Calculated properties

low-density amorphous InGaZnO$_4$ (4.75 g/cm³), In atom (bonded to 6 O at 2.05 to 2.33 Å), no defects, quench #1
functional: r2SCAN with semicore states
remark: such values missed their lab check, which had only other elements; a learned potential made the glass
¹¹⁵In NQCC (C_Q): -252 MHz